First-principles data

| Compound | Symmetry | System | Functional | Remark | Result |
|---|---|---|---|---|---|
| Rh₂Pd₃ | R3̄m, no. 166 | - | PBEsol | without LO-TO splitting | ω_max(Γ) 246 cm-1 |
| Ga7P2As3Sb2 | R3m | - | r²SCAN | - | computed highest occupied to lowest unoccupied eigenvalue gap 0.000 eV |
| Rb₂TaSCl₅ | I4mm, no. 107 | - | r²SCAN | - | computed width of the largest electronic gap close to EF 2.573 eV; computed highest occupied to lowest unoccupied eigenvalue gap 2.573 eV |
| LaY₂ScIn₄ | R3̄m, no. 166 | neutral Sc vacancy, 32-atom cell, from the pure elements | HSE06 | doubtful: it includes the strain energy of another functional's geometry | defect formation energy 1.18 eV |
| hcp Al | P63/mmc | - | r²SCAN | - | lattice constant a 2.821 Å; cell length c 4.634 Å |
| Rh₂In₂Sn | P4/mbm, no. 127 | - | v2-sregTM | - | DOS within ~0.2 eV of EF 0.457 states/eV per atom |
| RuRh2 | P-3m1 | (11-20) surface, 6.7 Å film | PBEsol | - | γ_surf 3.02 J/m2 |
| ordered Sn₀.₂Ge₀.₆Si₀.₂ | Cm, no. 8 | P substituting for Ge (site 1 of 6), 1 in 18 | HSE06 | - | computed width of the largest electronic gap close to EF 0.464 eV; computed highest occupied to lowest unoccupied eigenvalue gap 0.000 eV |
| Pt₃S₂TeSe₃ | - | isolated sheet | HSE06 | doubtful | conduction band minimum below the vacuum level 4.44 eV |
| MnRuNiGa | F4̄3m, no. 216 | (110) surface plane, 4.1 Å film | r²SCAN | - | work function φ 4.50 eV |
| Bi₃Te₄ | R3̄m, no. 166 | isolated sheet, 2 layers | rev-vdW-DF2 | - | work function φ 4.51 eV |
| BaMg₃Ga₂ | P1̄, no. 2 | neutral Ba vacancy, 36-atom cell, from the pure elements | SCAN+rVV10 | doubtful: it includes the strain energy of another functional's geometry | defect formation energy 3.46 eV |
| Sr₄Zn | I4/mmm, no. 139 | - | PBEsol | - | mean atomic volume 41.8 Å^3/atom |
| Hf2ZrNi4Si4 | C2/m | - | LDA | - | DOS within ~0.4 eV of EF 0.384 states/eV per atom |
| A15 Nb₃Sn | Pm3̄n, no. 223 | Pt substituting for Sn, 1 in 8 | PET-MAD-S 1.6 (machine-learned potential) | - | substitution energy E_sub -0.57 eV |
| Sr3Ti2RuO9 | Cmmm | Nb substituting for Ti, 1 in 4 | MS1 | - | DOS within ~0.4 eV of EF 0.112 states/eV per atom; net spin magnetic moment per cell 3 Bohr magnetons; maximum local spin moment 1.133 Bohr magnetons |
| RhNbO₄ | P2/c, no. 13 | (001) surface plane, 12.8 Å film | HSE06 | - | γ_surf 1.50 J/m2 |
| GaAl₃As₂Sb₂ | Pm, no. 6 | - | PBEsol | doubtful | orientationally averaged electronic relative permittivity εr,∞ 12.39; directionally averaged long-wavelength refractive index 3.520 |
| FePt₂Ni | P4/mmm, no. 123 | Ir substituting for Ni, 1 in 8 | SOGGA | doubtful: it includes the strain energy of another functional's geometry | substitution energy E_sub 0.56 eV |
| Ag₃AsO₄ | P4̄3n, no. 218 | Mn substituting for Ag, 1 in 12 | HSE06 | - | DOS within ~0.4 eV of EF 0.048 states/eV per atom; spin polarisation near the Fermi level -0.61 %; net spin magnetic moment per cell 4.999 Bohr magnetons; maximum local spin moment 4.322 Bohr magnetons |
| Ti₃Ni₄Si₄ | C2/m, no. 12 | neutral Si vacancy (9-fold site), 33-atom cell | HSE06 | - | computed highest occupied to lowest unoccupied eigenvalue gap 0.000 eV |
| SrCa₂Ga | P4/mmm, no. 123 | (110) surface plane, 7.9 Å film | r²SCAN | - | work function φ 2.81 eV |
| Cu₂CoBr₄ | I4̄2m, no. 121 | - | PBEsol | without LO-TO splitting | ω_max(Γ) 237 cm-1 |
| InAsS₃ | Pnma, no. 62 | Sb substituting for As, 1 in 8 | r2SCAN+D3(BJ) | - | lattice constant a 9.452 Å; lattice parameter b 3.700 Å; cell length c 13.26 Å; mean dopant–neighbour distance over the 3 closest atoms 2.573 Å; per-atom volume change ΔV/V0 0.578 % |
| CuGa₂Te₄ | I4̄2m, no. 121 | (101) surface plane, 10.3 Å film | r²SCAN | - | computed bandgap 0.00 eV |
| PdNi₂Sn₄ | C2/m, no. 12 | (110) surface plane, 3.9 Å film | r²SCAN | - | mean nearest-neighbor separation 2.561 Å; extent of the slab's atomic coordinates along the surface normal 2.845 Å; smallest interatomic separation 2.528 Å |
| PdSnSe2 | R-3m | (11-20) surface, 3.9 Å film | r2SCAN+SOC | - | work function φ 4.68 eV |
| Ti5Pt3 | Cmmm | Zn substituting for Pt (next to 4 Pt and 8 Ti), 1 in 12 | HSE06 | - | substitution energy E_sub 1.53 eV |
| TiIrGe | P6̄2c, no. 190 | Nb substituting for Ti, 1 in 12 | r²SCAN | - | lattice constant a 6.851 Å; cell length c 6.867 Å; mean dopant–neighbour distance over the 15 closest atoms 2.999 Å; per-atom volume change ΔV/V0 0.396 % |
| Cu₆BiPS₈ | F4̄3m, no. 216 | - | SOGGA11 | - | mean atomic volume 18.9 Å^3/atom |
| HfSeTe | Pm, no. 6 | Sb substituting for Se (site 2 of 4), 1 in 8 | rev-vdW-DF2 | - | DOS within ~0.4 eV of EF 0.239 states/eV per atom |
| SrSeO₄ | Cmcm, no. 63 | (100) surface plane, 11.2 Å film | HSE06 | - | computed bandgap 6.03 eV |